Simulation summary

With r2SCAN+rVV10, we obtain for COS (R3m, rhombohedral) a 2p orbital population per C atom (occupied states) of 1.9, a C 2p-band center vs. VBM (occupied states) of -4.73 eV, a 2p orbital population per O atom (occupied states) of 4.4, an O 2p-band center vs. VBM (occupied states) of -4.61 eV, a 3p orbital population per S atom (occupied states) of 4.0 and a S 3p-band center vs. VBM (occupied states) of -1.43 eV. Calculations on Sr₂MnPt₄Si₃ (P-4m2, tetragonal) with DFT (r2SCAN) yield a 3d orbital population per Mn atom (occupied states) of 5.5, a centre of gravity of the occupied Mn 3d states with respect to the Fermi energy of -3.36 eV, a 5d orbital population per Pt atom (occupied states) of 9.1, a centre of gravity of the occupied Pt 5d states with respect to the Fermi energy of -4.02 eV, a 3p orbital population per Si atom (occupied states) of 3.1 and a centre of gravity of the occupied Si 3p states with respect to the Fermi energy of -3.78 eV. With r2SCAN+rVV10, we obtain for RbH2TeCl8 (P-1) a 4p orbital population per Rb atom (occupied states) of 6.0, a centre of gravity of the occupied Rb 4p states with respect to the Fermi energy of -9.72 eV, a 1s orbital population per H atom (occupied states) of 0.4, a centre of gravity of the occupied H 1s states with respect to the Fermi energy of -6.03 eV, a 5s orbital population per Te atom (occupied states) of 1.8 and a centre of gravity of the occupied Te 5s states with respect to the Fermi energy of -12.15 eV. With DFT (r2SCAN), we obtain for YTiGe₄ (Amm2, orthorhombic) a 4d orbital population per Y atom (occupied states) of 2.2, a centre of gravity of the occupied Y 4d states with respect to the Fermi energy of -2.60 eV, a 3d orbital population per Ti atom (occupied states) of 3.0, a centre of gravity of the occupied Ti 3d states with respect to the Fermi energy of -1.83 eV, a 4s orbital population per Ge atom (occupied states) of 1.4 and a centre of gravity of the occupied Ge 4s states with respect to the Fermi energy of -8.59 eV. Calculations on Y₃MgCu₂ (P4/mmm, tetragonal) with DFT (r2SCAN) yield a 4d orbital population per Y atom (occupied states) of 2.3, a centre of gravity of the occupied Y 4d states with respect to the Fermi energy of -1.71 eV, a 3d orbital population per Cu atom (occupied states) of 9.7 and a centre of gravity of the occupied Cu 3d states with respect to the Fermi energy of -3.16 eV. With DFT (r2SCAN), we obtain for WRuZn (P4/nmm) a 5d orbital population per W atom (occupied states) of 4.8, a centre of gravity of the occupied W 5d states with respect to the Fermi energy of -3.79 eV, a 4d orbital population per Ru atom (occupied states) of 7.5, a centre of gravity of the occupied Ru 4d states with respect to the Fermi energy of -3.19 eV, a 3d orbital population per Zn atom (occupied states) of 10 and a centre of gravity of the occupied Zn 3d states with respect to the Fermi energy of -7.61 eV. Calculations on TlAg₂RhF₆ (R-3, rhombohedral) with DFT (r2SCAN) yield a 6s orbital population per Tl atom (occupied states) of 1.9, a Tl 6s-band center vs. VBM (occupied states) of -3.24 eV, a 6p orbital population per Tl atom (occupied states) of 0.5, a Tl 6p-band center vs. VBM (occupied states) of -4.37 eV, a 4d orbital population per Ag atom (occupied states) of 9.9 and an Ag 4d-band center vs. VBM (occupied states) of -1.73 eV. With DFT (r2SCAN), we obtain for AcAlOsO₆ (P312, trigonal) a 5d orbital population per Os atom (occupied states) of 5.0, an Os 5d-band center vs. VBM (occupied states) of -5.22 eV, a 2p orbital population per O atom (occupied states) of 4.8 and an O 2p-band center vs. VBM (occupied states) of -3.71 eV. Calculations on WNiP₈ (P-31c, trigonal) with DFT (r2SCAN) yield a 5d orbital population per W atom (occupied states) of 5.3, a centre of gravity of the occupied W 5d states with respect to the Fermi energy of -3.05 eV, a 3d orbital population per Ni atom (occupied states) of 8.7, a centre of gravity of the occupied Ni 3d states with respect to the Fermi energy of -3.38 eV, a 3p orbital population per P atom (occupied states) of 3.4 and a centre of gravity of the occupied P 3p states with respect to the Fermi energy of -5.22 eV. With DFT (r2SCAN), we obtain for Ca₃Pt₄Ga₂ (C2/m, monoclinic) a 5d orbital population per Pt atom (occupied states) of 9.2, a centre of gravity of the occupied Pt 5d states with respect to the Fermi energy of -3.29 eV, a 4s orbital population per Ga atom (occupied states) of 1.4, a centre of gravity of the occupied Ga 4s states with respect to the Fermi energy of -6.78 eV, a 4p orbital population per Ga atom (occupied states) of 2.5 and a centre of gravity of the occupied Ga 4p states with respect to the Fermi energy of -3.23 eV. With r2SCAN+rVV10, we obtain for Ba₂PdAuP₂ (P-6m2, hexagonal) a 5p orbital population per Ba atom (occupied states) of 6.0, a centre of gravity of the occupied Ba 5p states with respect to the Fermi energy of -13.27 eV, a 4d orbital population per Pd atom (occupied states) of 9.4, a centre of gravity of the occupied Pd 4d states with respect to the Fermi energy of -2.86 eV, a 5d orbital population per Au atom (occupied states) of 9.6 and a centre of gravity of the occupied Au 5d states with respect to the Fermi energy of -4.92 eV. Calculations on Cr₃PtB₃ (Cmcm, orthorhombic) with DFT (r2SCAN) yield a 3d orbital population per Cr atom (occupied states) of 5.0, a centre of gravity of the occupied Cr 3d states with respect to the Fermi energy of -2.32 eV, a 5d orbital population per Pt atom (occupied states) of 8.7, a centre of gravity of the occupied Pt 5d states with respect to the Fermi energy of -4.94 eV, a 2p orbital population per B atom (occupied states) of 2.6 and a centre of gravity of the occupied B 2p states with respect to the Fermi energy of -4.83 eV.